First-principles data

We ran EAM (force field) on CoFe₅Pt (R3m) and found that its isotropic shear modulus μ (Hill approximation) is 36.11 GPa, its Hill-averaged Young's modulus is 99.60 GPa, its single-crystal elastic constant C11 is 229.9 GPa, its single-crystal elastic constant C12 is 110.7 GPa, its single-crystal elastic constant C13 is 76.91 GPa and its single-crystal elastic constant C33 is 247.2 GPa.